Mo1 Rh1 Ti3 (001) (space group Cmcm, no. 63) (8.8 Å film) was studied in DFT (r2SCAN), where its average DOS within approximately ±0.2 eV of the Fermi level equals 0.852 states/eV per atom.